## O vacancy near the interface between amorphous Al2O3 and bixbyite In2O3(001), Al2O3 on top, at a depth of 1.9 Å in amorphous Al2O3 from interface 1
HSE06 results
remark: one site in one model; shallow levels aren't counted; includes a wider rearrangement of the stack; a lower structure may be missing
q (stable for all EF in the bixbyite In2O3 gap): 2 e